Calculated properties

[harmonic transition-state theory on optB88-vdW//rev-vdW-DF2] the reaction (CH3)3CNH* → (CH3)3CN* + H* on Mo(321) (remark: the same calculation in rev-vdW-DF2 missed its lab check on barriers): log10 of the forward rate constant in s⁻¹ (200 °C) = 4.8, log10 of the forward rate constant in s⁻¹ (300 °C) = 6.2, log10 of the forward rate constant in s⁻¹ (400 °C) = 7.3, log10 of the backward rate constant in s⁻¹ (300 °C, per site at unit coverages) = 0.2
[transition-state theory on rev-vdW-DF2//r2SCAN+rVV10] amorphous SiO2 with 4.1 OH per nm², diethylzinc adsorbed on a full inhibitor layer of (dimethylamino)trimethylsilane (bound by SiMe3(NMe2) + H* → SiC3H9* + C2H7N; 2.8 per nm²), less one molecule per cell,, 1.45 nm² cell, gas at 10 Pa (remark: not checked against measurements; one patch of a glass that a learned potential made; the slab has a lower form; with estimated vibrations): log10 of the equilibrium fractional coverage by the intact molecule, ignoring reactions (250 °C) = -7.8
[TASK] missing O atom with H added, near the boundary of amorphous HfO2 on amorphous InGaZn4O7, in the amorphous HfO2, 0.2 Å away from interface 1 (remark: one site in one model; shallow levels aren't counted; the passivant doesn't stay bonded at the defect; includes a wider rearrangement of the stack): stable charge across the gap of amorphous InGaZn4O7 = 3 e
[r²SCAN] cubic diamond (carbon), substitutional cobalt dopant (Co_C), lowest formation energy configuration for each q: transition level above valence band (+1/0) = 1.59 eV, pressure coefficient of the transition level's height above the valence band (+1/0) = 3 meV/GPa, pressure coefficient of the transition level's depth below the conduction band (+1/0) = 2 meV/GPa
[HSE06 on r2SCAN geometries] low-density a-InGaZnO4 model with ρ = 5.53 g·cm⁻³, Ga atom (bonded to 4 O; 2.93 Å from the defect) at interstitial H (charge +1; as a hydroxyl; nearest metals Ga at 2.3 Å, Zn at 2.6 Å, Zn at 2.7 Å, Ga at 2.9 Å and In at 3.1 Å) (remark: such values missed their lab check; a learned potential made the glass; the sign means little, as η is near 1): quadrupole coupling C_Q of ⁷¹Ga = -11.1 MHz
[ωB97M-V//r2SCAN+rVV10] clean GaAs(001) beta2(2x4), reaction AsH2C(CH3)3(g) → AsHC(CH3)3* + H* (dissociative adsorption; AsHC(CH3)3 goes to the Ga atom and H to the As atom) at a threefold atom at the trench's edge and the dimer atom that it bears (bare Ga and bare As), 2.55 nm² slab cell (remark: r2SCAN+rVV10 missed its lab check on barriers): activation barrier (from the adsorbed state) = 1.45 eV, transition-state energy (relative to the separated reactants) = 0.23 eV, reverse barrier = 1.23 eV
[r2SCAN+rVV10] adsorbate-free W(110), surface W atom (bonded to 10 W, and to Si of the adsorbate; level with the adsorbate-free surface's top heavy atom) beside reacted Si(OEt)4 (split into C6H15O3Si (on W) and C2H5O (on W)), coverage 0.88 × 10¹⁴ cm⁻² (remark: other products may be lower): shortest bond length W-W = 2.69 Å, longest bond length W-W = 3.22 Å, bond length W-Si (to the adsorbate) = 2.50 Å
[r2SCAN+rVV10] acetylacetone (enol) adsorbed on bare anatase TiO2(101), non-dissociative adsorption, θ = 0.86 nm⁻²: deformation energy of the surface = 0.32 eV, deformation energy of the adsorbate = 0.07 eV, interaction energy of the deformed adsorbate and surface = -1.70 eV, nonlocal dispersion term of the adsorption energy = -0.43 eV
[GGA-PBEsol] germanium, substitutional rhodium dopant (Rh_Ge), net charge -1 e (remark: rough, as its electronic state depends on the k-points): distance from Rh to Ge (the 4 nearest Ge) = 2.34 Å
[RPBE//rev-vdW-DF2] elementary step SiH2Cl2* → SiH2Cl* + Cl* on the Si-terminated (210) surface of TiSi (cell with b < c < a) (remark: not checked against measurements): reaction energy (each species adsorbed separately) = -0.41 eV
[r2SCAN+rVV10//rev-vdW-DF2] reaction Co(tmeda)Cl2* → Co(CH3N(CH2)CH2CH2N(CH3)CH3)Cl2* + H* on Co/Si-terminated CoSi(100), tmeda: tetramethylethylenediamine (remark: the same calculation in rev-vdW-DF2 missed its lab check; the barrier may be far too high, as the path may not begin at the reactant's lowest pose; the slab's lower magnetic state isn't used): energy of the transition state relative to the gas-phase reactant = -1.90 eV
[GGA-PBEsol] elemental silicon, substitutional sulfur dopant (S_Si), net charge +2 e (remark: from a small supercell, whose images affect the defect strongly): on-site force constant of S (in any direction) = 6.5 eV/Å²
[PBEsol on HSE06 geometries] β-trisilicon tetranitride, substitutional phosphorus impurity at the silicon site next to a substitutional boron impurity at the silicon site (P_Si–B_Si), charge -1, spin 1/2, about C1 symmetry, nucleus: N with 1 P at 1.72 Å and 2 Si at 1.74 to 1.75 Å, 1.72 Å from the atom with the most spin (remark: this charge is never the stable one): isotropic ¹⁴N hyperfine coupling a = 24.1 MHz, axial ¹⁴N hyperfine coupling b (A∥ = a + 2b) = 2.87 MHz, quadrupole coupling eQVzz/h of ¹⁴N = -2.96 MHz, net spin on the atom (in its Voronoi cell) = 0.073 electrons
[HISS] gallium(III) nitride, nitrogen-site vacancy next to a substitutional calcium impurity at the gallium site (V_N–Ca_Ga), overall spin moment 0 μB when the defect charge is +2, 1 μB when it is +1 (remark: from an extrapolated curve; such barriers missed their lab check, and real ones can be far lower): classical capture barrier from the configuration-coordinate curves (electron capture at charge +2) = 0.95 eV
[RPBE//rev-vdW-DF2] CCHCCHO* + O* -> CCHCCO* + OH* on Ru (10-15) (remark: a much lower path may exist): activation barrier from the separately adsorbed reactants = 2.09 eV
[r2SCAN+rVV10] a-Al2O3 (7.2 OH/nm²), surface Al atom (bonded to 5 O, and to O of the adsorbate; 1.9 Å below the adsorbate-free surface's top heavy atom) beside intact adsorbed MeSO3H, coverage 0.90 × 10¹⁴ cm⁻² (remark: one small patch, and a learned potential made the glass; the surface is metastable, as it has a lower form; at best metastable, as a reacted form is lower): shortest bond length Al-O = 1.82 Å, longest bond length Al-O = 2.14 Å, bond length Al-O (to the adsorbate) = 1.93 Å
[DD-PBE0] V_O in amorphous In-Ga-Zn-O (In:Ga:Zn = 3:1:2 at. ratio), structure 5, 168 atoms per cell, EF = EC, μ = ½E(O2) (remark: a learned potential made the glass; not checked against measurements; the highest saddle's energy is only estimated): lowest formation energy plus long-range migration barrier (charge +2) = 3.67 eV
[r2SCAN+rVV10] substrate-free HfO2 film 8 cation layers thick, cut parallel to the (100) plane of the tetragonal P42/nmc crystal, indexed with a = 3.6 Å, b = 3.6 Å, c = 5.2 Å, (2×1) surface cell, unpassivated (remark: not checked against measurements): energy of the crystal that it was cut from relative to the bulk monoclinic (P21/c) phase = 127.8 meV per cation
[GGA-PBEsol] symmetric [1-100] tilt GB on the (22-41) plane in hcp Os (remark: the same calculation in r2SCAN missed its lab check): grain boundary energy = 2.472 J/m²
[B2GP-PLYP-D3(BJ)//ωB97X-D3(BJ)] gaseous WOCl4(C2H4), name: tetrachloro(ethylene)oxotungsten (remark: not checked against measurements): vertical ionization energy = 10.61 eV, adiabatic ionization energy (the cation is rearranged) = 9.42 eV, vertical electron affinity = 3.10 eV, adiabatic electron affinity = 3.39 eV, anion vertical detachment energy = 3.55 eV
[r²SCAN] Ni2Al3 (P-3m1), cleavage on the (0001) plane, D513 structure (remark: this method missed its lab check; leaves out plastic flow and lattice trapping): Griffith mode-I fracture toughness = 1.03 MPa m^0.5
[rev-vdW-DF2] Ru(chd) adsorbed on Al-terminated RuAl(100), chd: 1,3-cyclohexadiene: shortest bond from adsorbate Ru to surface Al = 2.43 Å, shortest bond from adsorbate Ru to surface Ru = 2.81 Å, longest Ru-C bond length within the adsorbate = 2.22 Å, longest C-C bond length within the adsorbate = 1.54 Å
[PBEsol on rescaled r2SCAN geometries] dipalladium silicide (P-62m, No. 189), unsupported Ø 0.96 nm nanowire with [0001] axial orientation, made, 18 atoms/cell, cell formula Pd12Si6 (remark: not checked against measurements): excess energy over the bulk crystal (0 K) = 0.723 eV/atom, excess energy per nominal surface area (0 K) = 1.99 J/m²
[CCSD(T)//ωB97X-D3(BJ)] gas-phase electron-impact dissociative ionization N2O + e⁻ → N⁺ + NO + 2e⁻, parent molecule: nitrous oxide: thermochemical threshold energy at 0 K = 19.29 eV
[r2SCAN+rVV10] polar orthorhombic (Pca21) HfO2 with Gd on 6.25% of the cation sites, Si on 3.12% of the cation sites and compensating vacancies on 1.56% of the O sites, stress-free, one quasi-random Hf29Gd2SiO63 cell (remark: not checked against measurements): Hill bulk modulus = 209 GPa, Hill shear modulus = 99 GPa
[HSE] Hf0.75Zr0.25O2 with the monoclinic P21/c structure, Al acceptors on 12.5% of the cation sublattice, O-site vacancies (3.12%) providing charge compensation, fully relaxed, single Hf21Zr7Al4O62 SQS (remark: not checked against measurements): shortest edge of the pseudocubic cell = 5.096 Å, middle edge of the pseudocubic cell = 5.107 Å, longest edge of the pseudocubic cell = 5.320 Å
[LAK on r2SCAN geometries] a-In2O3, H atom (of a hydroxyl; nearest O at 0.995 and 1.71 Å; its O has In at 2.17 Å (which has 6 O), In at 2.35 Å (6 O)) at interstitial H (charge +1; as a hydroxyl; nearest metals In at 2.4 Å, In at 2.4 Å, In at 2.8 Å, In at 2.9 Å and In at 3.3 Å) (remark: such values missed their lab check, which had only other elements; a learned potential made the glass): quadrupole coupling C_Q of ²H = 0.204 MHz, field-gradient asymmetry η = 0.09
[binary-encounter-Bethe (BEB) theory on Hartree-Fock orbitals with an ωB97M-V threshold] gaseous C2F5CN, name: pentafluoropropionitrile (remark: not checked against measurements; its ionization threshold is unsure): electron-impact ionization rate coefficient (Maxwellian electrons, kT = 2 eV) = 2.3e-17 m³/s, electron-impact ionization rate coefficient (Maxwellian electrons, kT = 3 eV) = 3.6e-16 m³/s, electron-impact ionization rate coefficient (Maxwellian electrons, kT = 5 eV) = 4.1e-15 m³/s, electron-impact ionization rate coefficient (Maxwellian electrons, kT = 10 eV) = 3.5e-14 m³/s
[optB88-vdW//rev-vdW-DF2] the reaction CN* → C* + N* on Si-terminated C49-TiSi2(021) (axes a < c < b) (remark: not checked against measurements): reaction energy (each species adsorbed separately) = -1.41 eV
[r2SCAN+rVV10] a-SiCN:H with 39 at.% H (modeled as Si36N22C28H54), reaction Si-CH3 + H2O → Si-OH + CH4 of one molecule with one Si-CH3 bond, product configuration for a single 1.87 Å bond chosen for a low saddle-point energy, initial neighbours 2 N and 2 C for the attacked Si, 3 H and 1 Si for the leaving C, angles to the bond at the latter 109°, 110° and 114° (remark: the glass is a bond-switching model): Bader charge of the attacked Si = 3.02 e, Bader charge of the molecule's O = -1.43 e
[DD-PBE0 on r2SCAN geometries] interstitial Li in amorphous Ta3N5, q = +1, EF = Eg/2 above the VBM, average of the lowest-energy sites of all cells (remark: not checked against measurements; a learned potential made the glass): solution energy (against a free Li atom) = -4.33 eV
[r2SCAN+rVV10] single Mo adatom at a close-packed step of fcc Co(100) (remark: this method missed its lab check on metal adatoms; the adatom is metastable, as it's lower once it enters or rearranges the surface): adsorption energy at the step's foot, from the free atom (negative if bound) = -3.937 eV